Simulation summary

[r2SCAN+rVV10] H2 adsorbed on Ir(111), with a quarter layer of O in fcc hollows (2×2), coverage 0.98 per nm², reacted: split into 2 × H (on Ir), 1 H-H bond opened: net Bader charge on the adsorbate's original atoms = -0.13 e, adsorption-induced work function change = -0.01 eV